We ran r2SCAN on Hf2FeNiBi2 in I-42d and found that its one-dimensional r.m.s. amplitude of vibration of hafnium atoms at 0 K is 0.030 angstrom, its one-dimensional r.m.s. amplitude of vibration of iron atoms at 0 K is 0.038 angstrom, its one-dimensional r.m.s. amplitude of vibration of nickel atoms at 0 K is 0.040 angstrom and its one-dimensional r.m.s. amplitude of vibration of bismuth atoms at 0 K is 0.028 angstrom.
When rhombohedral TlTmSe2 in R-3m is calculated with r2SCAN+rVV10, the phonon free energy F_ph(50 K) is 17 meV atom⁻¹, the phonon free energy F_ph(100 K) is 9 meV atom⁻¹, the phonon free energy F_ph(200 K) is -22 meV atom⁻¹, the phonon free energy F_ph(298 K) is -64 meV atom⁻¹, the phonon free energy F_ph(600 K) is -239 meV atom⁻¹ and the phonon free energy F_ph(1000 K) is -531 meV atom⁻¹.
When hexagonal InAl3Te4 in P6_3mc (at T = 300 K) is calculated with r2SCAN+rVV10, the lattice contribution to the thermal conductivity parallel to a is 14 W/mK, the lattice thermal conductivity along the b axis is 14 W/mK and the κ_L along c is 0.49 W/mK.
We ran r2SCAN on rhombohedral RbSbF6 (rubidium hexafluoroantimonate) in R-3 and found that its rms displacement of Rb along c at 298 K is 0.168 angstrom, its u_rms,⊥c(Rb, 298 K) is 0.156 angstrom, its rms displacement of Sb along c at 298 K is 0.149 angstrom, its u_rms,⊥c(Sb, 298 K) is 0.123 angstrom, its rms displacement of F along c at 298 K is 0.201 angstrom and its u_rms,⊥c(F, 298 K) is 0.170 angstrom.
We ran r2SCAN on trigonal CaTiTeO6 in P-31c (at T = 300 K) and found that its lattice contribution to the thermal conductivity parallel to a is 8.5 W/mK, its lattice thermal conductivity along the b axis is 8.5 W/mK and its κ_L along c is 4.2 W/mK.
We ran HSE06 + SOC on holes in orthorhombic Ba2ZnBi2 in Ibam and found that its maximum PF/τ at 300 K is 2.8 ×10¹⁰ W/(m K² s), its maximum PF/τ at 600 K is 9.2 ×10¹⁰ W/(m K² s) and its maximum PF/τ at 900 K is 16 ×10¹⁰ W/(m K² s).
When trigonal In2VTe4 in P-3m1 (at T = 300 K) is calculated with r2SCAN+rVV10, the v_median of heat carriers along the axis of largest κ is 1.3 km s⁻¹ and the median lifetime of heat-carrying phonons along the direction of highest thermal conductivity is 32 ps.
When β-silicon nitride (at T = 600 K) is calculated with r2SCAN, the ω at 50% κ_ph accumulation is 176 cm-1 and the ω at 90% κ_ph accumulation is 407 cm-1.
We ran r2SCAN+rVV10 on rhombohedral KNdS2 in R-3m and found that its K phonon band center is 127 cm-1, its Nd phonon band center is 111 cm-1 and its S phonon band center is 212 cm-1.
When rhombohedral Nd(HCO2)3 (neodymium formate) in R3m is calculated with r2SCAN (remark: without LO-TO splitting), the maximum zone-center phonon frequency (no LO-TO splitting) is 3041 cm-1.
We ran r2SCAN+rVV10 on cubic Ag3TaTe4 in P-43m and found that its constant-volume specific heat (Cv, 298 K) is 0.191 kJ/(kg K).
When olivine-type Mg2SiS4 is calculated with r2SCAN, the constant-volume specific heat (Cv, 298 K) is 0.730 kJ/(kg K).
When RbNbB2O6 in Pmn21 is calculated with r2SCAN, the highest infrared-active longitudinal optical mode frequency is 1529 cm-1.
We ran r2SCAN on monoclinic LuYO2(O2) in Cm and found that its highest infrared-active longitudinal optical mode frequency is 909 cm-1.
We ran r2SCAN and r2SCAN+rVV10 on monoclinic HgZn2Te3 in Cc and found that its static dielectric constant ε_0 is 13.
When tetragonal TbOCl (terbium oxychloride) in P4/nmm (at T = 600 K) is calculated with r2SCAN, the lattice contribution to the thermal conductivity parallel to a is 3.8 W/mK, the lattice thermal conductivity along the b axis is 3.8 W/mK and the κ_L along c is 0.84 W/mK.
We ran r2SCAN on Ca2Ga2O5 in Ima2 and found that its optical dielectric constant is 3.62, its ionic dielectric constant ε_ion is 9.90, its refraction index is 1.90, its birefringence is 0.026, its reflectivity below the band gap is 0.097 and its electronic polarizability is 12.1 Å³ per formula unit.
When monoclinic BaTeF in C2/m is calculated with r2SCAN+rVV10, the Ba phonon band center is 93 cm-1, the Te phonon band center is 93 cm-1 and the F phonon band center is 204 cm-1.
When orthorhombic Ba4Ti3O10 in Fmm2 is calculated with r2SCAN, the phonon cutoff frequency is 770 cm-1, the highest LO phonon frequency at Γ is 676 cm-1, the first moment of the normalized phonon density of states is 303 cm-1, the θ_D (from mean phonon frequency) is 581 K, the maximum phonon gap width Δω_max is 24 cm-1 and the zero-point energy correction is 56.3 meV atom⁻¹.
When 3R-molybdenum diselenide is calculated with r2SCAN + SOC (remark: The undoped crystal's own electrons and holes change the coefficient by 10 μV/K or more up to 10¹⁸ per cm³ at 900 K, and the second set's often at heavier doping and lower temperature too. Those values hang on the gap, and on giving electrons and holes the same relaxation time. r2SCAN usually makes a gap too narrow. HSE06 gives these bands a gap of 1.37 eV), the intrinsic carrier density at 600 K is 8.1e+15 cm⁻³ and the intrinsic carrier density at 900 K is 4.3e+17 cm⁻³.
We ran r2SCAN and r2SCAN+rVV10 on tetragonal RbPrTe4 in P4/nbm and found that its static dielectric constant ε_0 is 11.
When PbFeO(BO3) in Pnma (at 300 K) is calculated with r2SCAN+U, the size of cubic forces relative to harmonic forces in per cent for classical thermal motion is 14, the percentage contribution of four-phonon processes to the scattering of heat-carrying phonons is 8 and the percent of lattice heat conduction due to interband phonon tunneling is 11.
We ran r2SCAN on triclinic LiBeBO3 in P-1 and found that its phonon cutoff frequency is 1508 cm-1, its highest LO phonon frequency at Γ is 1508 cm-1, its first moment of the normalized phonon density of states is 605 cm-1, its θ_D (from mean phonon frequency) is 1160 K, its maximum phonon gap width Δω_max is 140 cm-1 and its zero-point energy correction is 112.4 meV atom⁻¹.
When Be3Mn4Ge3O12Se in P-43n is calculated with r2SCAN+U and HSE06, the maximum squared thickness-shear coupling factor is 0.5 %, the maximum effective transverse piezoelectric coefficient e_31,f is 0.14 C/m2 and the highest figure of merit for piezoelectric energy harvesting is 0.32 GPa.